Computed values

Task: estimate the PET-MAD-S 1.6 (machine-learned potential) result for the (0 1 0) facet of Al2Ga2PSb3 [Cm, monoclinic] (slab thickness = 10.5 Å).
Answer: surface energy 0.61 J/m^2

Q: What does DFT (r2SCAN) give for the (110) surface of V2Rh3 [Immm] (8.6 Å film)?
A: The surface energy is 2.31 J/m^2.

Q: What does DFT (PBEsol) give for the (1 0 0) facet of MoTa3 [I4/mmm, tetragonal] (slab thickness = 4.6 Å)?
A: The surface energy is 2.76 J/m^2.

Task: estimate the PET-OMAD-S (machine-learned potential) result for the (0 1 0) facet of SnGe4C [Cm, monoclinic] (slab thickness = 3.8 Å).
Answer: surface energy 0.74 J/m^2

Task: estimate the hybrid DFT (HSE06) result for the (0 0 1) facet of CoMg4 [C2/c, monoclinic] (slab thickness = 7.8 Å) (remark: doubtful: it includes the strain energy of another functional's geometry).
Answer: surface energy 0.84 J/m^2

Q: What does hybrid DFT (HSE06) give for the (1 1 1) facet of PtTl2Cl6 [Fm-3m, cubic] (slab thickness = 5.6 Å)?
A: The surface energy is 0.04 J/m^2.

Q: What does hybrid DFT (HSE06) give for the (0 1 0) facet of SrS3 [Aea2, orthorhombic] (slab thickness = 4.0 Å)?
A: The surface energy is 0.29 J/m^2.

Task: estimate the DFT (PBEsol) result for the (1 1 0) facet of GaZnPdRh [P4mm, tetragonal] (slab thickness = 8.6 Å).
Answer: surface energy 1.46 J/m^2

Task: estimate the DFT (PBEsol) result for the (100) surface of CoGe [Pnma] (8.0 Å film).
Answer: surface energy 2.56 J/m^2

Task: estimate the hybrid DFT (HSE06) result for the (1 1 0) facet of PtIrSc2 [P4/mmm, tetragonal] (slab thickness = 4.5 Å) (remark: doubtful: it includes the strain energy of another functional's geometry).
Answer: surface energy 1.53 J/m^2

Q: What does DFT (PBEsol) give for the (100) surface of Pt2CuZn [I4/mmm] (7.9 Å film)?
A: The surface energy is 2.00 J/m^2.

Q: What does r²SCAN+rVV10 give for the (1 0 0) facet of CoTi2 [I4/mcm, tetragonal] (slab thickness = 11.6 Å)?
A: The surface energy is 2.62 J/m^2.

Q: What does DFT (PBEsol) give for the (0 0 1) facet of Cd2SiO4 [Fddd, orthorhombic] (slab thickness = 8.9 Å)?
A: The surface energy is 0.86 J/m^2.

Q: What does DFT (PBEsol) give for the (1 0 0) facet of CaCsBr3 [Cmcm, orthorhombic] (slab thickness = 6.4 Å)?
A: The surface energy is 0.30 J/m^2.

Task: estimate the SevenNet-0 (machine-learned potential) result for the (0 0 1) facet of GaBiO3 [P21/c, monoclinic] (slab thickness = 7.5 Å).
Answer: surface energy 0.34 J/m^2

Task: estimate the hybrid DFT (HSE06) result for the (001) surface of Ni4Al [Imma] (17.8 Å film) (remark: doubtful: it includes the strain energy of another functional's geometry).
Answer: surface energy 1.76 J/m^2

Q: What does MACE-MPA-0 (machine-learned potential) give for the (1 0 0) facet of Cu3Sr2O5 [Cmmm, orthorhombic] (slab thickness = 5.8 Å)?
A: The surface energy is 0.84 J/m^2.

Task: estimate the HISS result for the (11-20) facet of AgBaSi [P63/mmc, hexagonal] (slab thickness = 4.4 Å) (remark: doubtful: it includes the strain energy of another functional's geometry).
Answer: surface energy 0.72 J/m^2

Task: estimate the DFT-LDA result for the (010) surface of WRuCu2Al6 [Amm2] (8.5 Å film) (remark: doubtful: it includes the strain energy of another functional's geometry).
Answer: surface energy 1.76 J/m^2

Q: What does DFT (r2SCAN) give for the (1 1 0) facet of Co2RuGeSi2 [P4mm, tetragonal] (slab thickness = 4.1 Å) (remark: doubtful)?
A: The surface energy is 1.31 J/m^2.

Q: What does hybrid DFT (HSE06) give for the (001) surface of V5Al2 [C2/m] (19.9 Å film) (remark: doubtful: it includes the strain energy of another functional's geometry)?
A: The surface energy is 2.62 J/m^2.

Task: estimate the r²SCAN+rVV10 result for the (100) surface of Ta3W2Mo2 [P-1] (8.1 Å film).
Answer: surface energy 3.61 J/m^2

Q: What does PET-OMat-S (machine-learned potential) give for the (0 0 1) facet of InPtSr [P213, cubic] (slab thickness = 7.0 Å)?
A: The surface energy is 0.64 J/m^2.

Q: What does DFT (PBEsol) give for the (110) surface of WRh [P4/mmm] (9.7 Å film)?
A: The surface energy is 3.45 J/m^2.

Task: estimate the MEAM (force field) result for the (1 0 0) facet of Co8Fe [I4/mmm, tetragonal] (slab thickness = 14.8 Å).
Answer: surface energy 2.18 J/m^2

Q: What does r²SCAN+SOC give for the (10-10) facet of SnBr2 [P63/m, hexagonal] (slab thickness = 14.3 Å) (remark: doubtful: it includes the strain energy of another functional's geometry)?
A: The surface energy is 0.06 J/m^2.

Task: estimate the DFT (PBEsol) result for the (1 0 0) facet of Au2CaSr2 [P4/mbm, tetragonal] (slab thickness = 12.1 Å).
Answer: surface energy 0.69 J/m^2

Task: estimate the DFT (PBEsol) result for the (1 0 0) facet of ZnAuFe [P4/nmm, tetragonal] (slab thickness = 11.8 Å).
Answer: surface energy 1.60 J/m^2

Task: estimate the optB86b-vdW result for the (1 0 0) facet of InGeTe3 [P21/m, monoclinic] (slab thickness = 11.1 Å) (remark: doubtful: it includes the strain energy of another functional's geometry).
Answer: surface energy 0.26 J/m^2

Q: What does HISS give for the (110) surface of La4SbSe2S [Imma] (12.2 Å film) (remark: doubtful: it includes the strain energy of another functional's geometry)?
A: The surface energy is 0.52 J/m^2.

Q: What does DFT-LDA give for the (100) surface of In3Ga2P5 [I-4m2] (6.0 Å film) (remark: doubtful: it includes the strain energy of another functional's geometry)?
A: The surface energy is 0.89 J/m^2.

Task: estimate the DFT (PBEsol) result for the (1 0 0) facet of Pd2Pt5Mg [I4/mmm, tetragonal] (slab thickness = 7.8 Å).
Answer: surface energy 2.13 J/m^2